First-principles data

diamond-cubic Ge (Fd-3m, #227), pair made of a substitutional bismuth dopant and a substitutional sulfur dopant (Bi_Ge–S_Ge), at the measured lattice, charge -1, atom: Bi with 4 Ge at 2.71 to 3.17 Å and 1 S at 3.19 Å, part of the defect / HSE06 ΔSCF on r2SCAN geometries (remark: such values missed their lab check, which had only other elements; one k-point can split like atoms by about 0.3 eV; the frozen core may make Bi's shifts too large) / core-level Bi 4f binding-energy shift (relative to Bi on Ge's site at charge +1) -0.97 eV
N1 W1 (Pm-3m, #221), bromine interstitial (Br_i), most stable site, Br takes a site of N and pushes that atom out, Br next to 3 W and 7 N, host N/W displaced off the lattice sites / DFT (r2SCAN) / vibrational energy ħω of Br in the fixed host (lowest of three modes) 18 meV / vibrational energy ħω of Br in the fixed host (middle of three modes) 25 meV / vibrational energy ħω of Br in the fixed host (highest of three modes) 42 meV
non-crystalline In-Ga oxide of metal composition In:Ga = 1:5, Ga atom (with a share of the trapped electrons; neighbours O at 1.89, 1.91 and 1.94 Å; nearest metal Ga at 2.47 Å; 2.8 Å from the defect) at interstitial H (charge -1; as a hydroxyl; nearest metals Ga at 2.6 Å, In at 2.7 Å, Ga at 2.8 Å, Ga at 3.1 Å and Ga at 3.2 Å) / r2SCAN ΔSCF (remark: not checked against measurements; a learned potential made the glass; metals trap two of the electrons, and in HSE06 such forms are almost never as stable as charge +1; includes a lasting rearrangement of the glass; without the cell's charged background, about 0.2 eV higher per unit of positive charge) / core-level Ga 2p binding-energy shift (relative to its element's mean in the defect-free film) -0.27 eV
2H-AlN, sodium atom occupying an aluminum lattice site (Na_Al), charge -1, spin 1/2, about Cs symmetry, nucleus: Al with 4 N at 1.88 to 1.90 Å, 4.57 Å from the atom with the most spin, mean of 2 alike / DD-PBE0 on HSE06 geometries / quadrupole coupling eQVzz/h of ²⁷Al -2.32 MHz / net spin on the atom (in its Voronoi cell) 0.004 electrons
gas-phase reaction TaF5(NMe3) → TaF5 + NMe3 / a collision-limit estimate on ωB97M-V//PBE0-D3(BJ) (remark: not checked against measurements) / log10 of an upper bound on the high-pressure rate constant in s⁻¹ (200 °C) 2.8
surface step CH3CH2OH* + F* → CH3CH2O* + HF* on an Ru(0001) slab carrying 11.8 preadsorbed F atoms per nm², 1.02 nm² cell / r2SCAN+rVV10//rev-vdW-DF2 (remark: the same calculation in rev-vdW-DF2 missed its lab check on clean surfaces' barriers) / activation barrier from the separately adsorbed reactants 1.11 eV
OH on Se's site in free-standing monolayer GeSe (puckered) / hybrid DFT (HSE06) (remark: one charge is never the lowest in HSE06 (negative U); such values missed their lab check) / transition level above valence band (+1/0) 0.93 eV / transition level below conduction band (+1/0) 0.98 eV / transition level relative to the vacuum level (+1/0) -4.18 eV / transition level above valence band (0/-1) 0.80 eV / transition level below conduction band (0/-1) 1.11 eV / transition level relative to the vacuum level (0/-1) -4.32 eV
β-Si3N4(0001) with 6.0 NH2 and 6.0 NH per nm², band of the N-H stretch of NH bonded to Hf and Si (one mode per cell) at the reacting site after the step N-H* + N-Hf(NH2)3* → (N)2Hf(NH2)2* + NH3 (earlier: HfCl4 binds at N-H and loses Cl as HCl, then NH3 replaces the grafted group's Cl with NH2, releasing HCl (three times)), 1.5 nm² cell / rev-vdW-DF2 (remark: such values missed their lab check in r2SCAN+rVV10; the product may have lower forms) / harmonic wavenumber 3344 cm-1
Al3 In1 P4 (P-43m, #215), antimony atom occupying a phosphorus lattice site (Sb_P), an ordered alloy / hybrid DFT (HSE06) (remark: a charge may not be stable; the host's gap may be too narrow) / transition level above valence band (+1/0) 0.06 eV / transition level below conduction band (+1/0) 2.34 eV
surface reaction SiH4_ads → SiH3_ads + H_ads on Mo(321) with 5.4 × 10¹⁴ cm⁻² of preadsorbed Si, 1.11 nm² cell / harmonic transition-state theory on r2SCAN+rVV10//rev-vdW-DF2 (remark: the same calculation in rev-vdW-DF2 missed its lab check on clean surfaces' barriers) / log10 of the reaction probability per collision from the gas (300 °C) 0.0
m-HfO2, pair made of a lanthanum atom occupying a hafnium lattice site and a niobium atom occupying a hafnium lattice site (La_Hf–Nb_Hf), charge +1, spin 1/2, about C1 symmetry, nucleus: La with 7 O at 2.30 to 2.42 Å, part of the defect, 4.38 Å from the atom with the most spin / PBEsol on HSE06 geometries / net spin on the atom (in its Voronoi cell) 0.027 electrons
zinc-blende AlP (F-43m), Rh on Al's site / DD-RSH-CAM (remark: a charge may not be stable) / highest stable charge 2 e
bare monoclinic ZrO2 (-111) slab, band of the Hf-Cl stretch of Cl bonded to Hf (one mode per cell) at the reacting site after the step HfCl3* → HfCl2* + Cl* (earlier: HfCl4 dissociates at its bond to Cl), 1.3 nm² cell / r2SCAN+rVV10 (remark: such values missed their lab check in r2SCAN+rVV10; the product may have lower forms; less sure, as it couples to atoms that were held) / harmonic wavenumber 392 cm-1
the reaction CH3CH2I* → CH3CHI* + H* on Rh(111) precovered with 6.0 Cl per nm², 1.01 nm² cell / optB88-vdW//rev-vdW-DF2 (remark: the same calculation in rev-vdW-DF2 missed its lab check on clean surfaces' barriers) / activation barrier from the adsorbed reactant 1.08 eV / reverse activation barrier from the separately adsorbed products 0.69 eV
Zn in place of one Ti atom 4.5 Å below the Ti(0001) surface / BEEF-vdW on rescaled rev-vdW-DF2 geometries (remark: the same calculation in rev-vdW-DF2 missed its lab check on pure metals; magnetic, but relaxed without spin) / substitution energy (Zn taken from solid Zn, Ti returned to solid Ti) -0.33 eV
rutile TiO2, technetium atom occupying a titanium lattice site (Tc_Ti), charge +2, spin 1/2, about C2 symmetry, nucleus: O with 3 Ti at 1.93 to 1.97 Å, 5.45 Å from the atom with the most spin, mean of 4 alike / hybrid DFT (HSE06) / isotropic ¹⁷O hyperfine coupling a -1.68 MHz / axial ¹⁷O hyperfine coupling b (A∥ = a + 2b) -0.09 MHz / quadrupole coupling eQVzz/h of ¹⁷O 1.71 MHz / field-gradient asymmetry η 0.80 / net spin on the atom (in its Voronoi cell) 0.001 electrons